Simulation summary

Formula, Theory, Remark, Result
CH3NC(CH3)NCH(a) → CH3NC(CH3)NC(a) + H(a) on the Ru(10-15) facet, r²SCAN+rVV10//rev-vdW-DF2, the same calculation in rev-vdW-DF2 missed its lab check, activation energy from the adsorbed reactant 0.37 eV
Al(CH3CH(CH2)CH3)2F(ad) → Al(CH3CH(CH2)CH3)2(ad) + F(ad) on Al3Ta(110) (Al-terminated), optB88-vdW//rev-vdW-DF2, the same calculation in rev-vdW-DF2 missed its lab check; the top lies below the separated reactants or products, "activation energy from the adsorbed reactant 0.63 eV; apparent activation barrier, referenced to the gas-phase reactant -1.34 eV"
Rh(CH3)(PF3)2* fragmentation step giving Rh(PF3)2* + CH3* on an Rh(211) slab, RPBE//rev-vdW-DF2, -, activation energy from the adsorbed reactant 0.09 eV
surface reaction CHCCH(a) → CHC(a) + CH(a) over Si-terminated IrSi(011) (axes b < a < c), optB88-vdW//rev-vdW-DF2, the same calculation in rev-vdW-DF2 missed its lab check, activation energy from the adsorbed reactant 1.96 eV
Ir(CO)3* fragmentation step giving Ir(CO)2* + CO* on an Ir(211) slab, rev-vdW-DF2, this method missed its lab check, activation energy from the adsorbed reactant 0.08 eV
the reaction SiH2N(CH3)2* → SiHN(CH3)2* + H* on Mo(111), optB88-vdW//rev-vdW-DF2, the same calculation in rev-vdW-DF2 missed its lab check, activation energy from the adsorbed reactant 0.28 eV
reaction TaH3(Cp)* → TaH3* + (Cp)* on N-terminated ε-TaN(10-11), rev-vdW-DF2, this method missed its lab check; a much lower path may exist; DFT didn't follow the whole path, activation energy from the adsorbed reactant 1.83 eV
reaction Ti(CH3)CpCl2* → TiCpCl2* + CH3* on Al-terminated Al3Ti(110), rev-vdW-DF2, "this method missed its lab check; the barrier may be far too high, as the path may not begin at the reactant's lowest pose; only an estimate, as no saddle converged", activation energy from the adsorbed reactant 0.38 eV
the reaction SiHCl2* → SiHCl* + Cl* on Si-terminated Mo5Si3(110), optB88-vdW//rev-vdW-DF2, the same calculation in rev-vdW-DF2 missed its lab check, activation energy from the adsorbed reactant 0.84 eV
formation of CH3* and an adsorbed hydrogen atom from CH4* on silicon-terminated C49-type TiSi2(021) (Miller indices for a < c < b), r²SCAN+rVV10//rev-vdW-DF2, "the same calculation in rev-vdW-DF2 missed its lab check; the barrier may be too low, as DFT didn't follow the whole path", "activation energy from the adsorbed reactant 1.48 eV; apparent activation barrier, referenced to the gas-phase reactant 1.36 eV"
"loss of one H atom from adsorbed CH3OH to the surface, forming CH2OH* and H*, on Si-terminated MoSi2(112) in the tetragonal phase", RPBE//rev-vdW-DF2, -, "activation energy from the adsorbed reactant 1.68 eV; apparent activation barrier, referenced to the gas-phase reactant 1.48 eV"
reaction Mo((CH3)3CNH)((CH3)3CN)(NH2)* → Mo((CH3)3CN)(NH2)* + (CH3)3CNH* on Mo/N-terminated β-Mo2N(001), r²SCAN+rVV10//rev-vdW-DF2, the same calculation in rev-vdW-DF2 missed its lab check; the program warned about an electronic state, activation energy from the adsorbed reactant 0.69 eV